DFT results

When gaseous SiCl2BrI (name: bromodichloroiodosilane) is calculated with ωB97X-D3(BJ), the Cl–Si–I angle is 110 degrees.